{"formula": "rhombohedral Al3Ga4As7", "sg": "R3m", "xc": "SCAN", "remark": "doubtful: it includes the strain energy of another functional's geometry", "E_form [eV/atom]": -0.46}
{"formula": "trigonal Zr10Sn7", "sg": "P-31m", "xc": "BLYP", "remark": "doubtful: it includes the strain energy of another functional's geometry", "E_form [eV/atom]": -0.35}
{"formula": "monoclinic AsSb3Se3Te3", "sg": "Cm", "xc": "PBE+D3(BJ)", "volume [Å³ per atom]": 27.6}
{"formula": "tetragonal PbSrHf2O6", "sg": "P4/mmm", "xc": "DFT-PBE", "calculated direct band gap [eV]": 3.239}
{"formula": "LaLuGeI2", "case": "free-standing 2D crystal", "xc": "HSE06@PBE", "remark": "doubtful", "conduction band minimum below the vacuum level [eV]": 4.00}
{"formula": "K6MnO4", "sg": "P63mc", "case": "spins alternating (0001) planes", "xc": "DFT-PBEsol", "volume [Å³ per atom]": 18.3}
{"formula": "CsNaF2", "sg": "R-3m", "case": "+0.5% biaxial strain in the (0001) plane", "xc": "DFT-r2SCAN", "remark": "doubtful", "orientationally averaged effective hole mass (harmonic average) [m₀]": 2.429}
{"formula": "orthorhombic Ag2FBr", "sg": "Amm2", "case": "at p = 4 GPa", "xc": "AM05", "density of states within about 0.2 eV of the Fermi energy [states/eV per atom]": 0.030}
{"formula": "trigonal ordered AlAs0.5Sb0.5", "sg": "P3m1", "case": "(0001)-plane biaxial strain: -1%", "xc": "PET-OMat-S (machine-learned potential)", "volume [Å³ per atom]": 26.4}
{"formula": "MgCl2", "sg": "P42/mnm", "case": "+2% biaxial strain in the (001) plane, other dimensions held", "xc": "MACE-MPA-0 (machine-learned potential)", "strain energy [meV atom⁻¹]": 3.647, "⟨σ∥⟩ (tension positive) [GPa]": 1.170}
{"formula": "monoclinic SnGe7Se5Te3", "sg": "Pm", "case": "(001)-plane biaxial strain: +4.5%", "xc": "rev-vdW-DF2", "volume [Å³ per atom]": 27.5}
{"formula": "tetragonal ordered CoGa0.5Al0.5", "sg": "P4/mmm", "case": "(100)-plane biaxial strain: -0.8%", "xc": "DFT-PBEsol", "density of states within about 0.2 eV of the Fermi energy [states/eV per atom]": 0.500, "average band velocity magnitude at EF [10⁵ m/s]": 2.622, "strain energy [meV atom⁻¹]": 0.972, "⟨σ∥⟩ (tension positive) [GPa]": -1.728}